crystal, symmetry, theory, result
orthorhombic Sc2TiPd3, Cmmm, r²SCAN, computed band gap 0.00 eV
ZrAuGa, P63mc, HSE, computed band gap 0.00 eV
cubic Cs2PbNiBr6, Fm-3m, r2SCAN+U+rVV10, volume 33.5 Å³ per atom
monoclinic C14H8Cl2N2O2, P2_1/c, r2SCAN+rVV10, energy above hull 362 meV/atom; cohesive energy 5.25 eV/atom; density 1.65 g/cm³
tetragonal VPt12In3, P4/mmm, r²SCAN, net moment 0.05 μB per atom
orthorhombic KCu2Br2Cl, Cmcm, r2SCAN+rVV10 shifted to the HSE06 gap, refractive index at long wavelengths 1.85; electronic permittivity 3.42; refractive index at 589 nm 1.89; birefringence at long wavelengths 0.022; birefringence at 589 nm 0.022; Abbe number 28
monoclinic Ba2ZnSbN, P2_1/m, r2SCAN+rVV10, energy of formation -0.93 eV per atom
orthorhombic La2YTe4, Imma, r2SCAN+rVV10, plasma frequency 3.02 eV; rms Fermi velocity 6.39 ×10⁵ m/s; resistivity times mean free path 34.9 ×10⁻¹⁶ Ω m²; lowest plasma frequency 2.71 eV; highest plasma frequency 3.18 eV; resistivity times mean free path along best axis 32.4 ×10⁻¹⁶ Ω m²